Mg$_6$GeO$_8$ in Fm$\bar{3}$m, no. 225 was studied in r²SCAN, where its E$_f$ equals -2.83 eV atom⁻¹.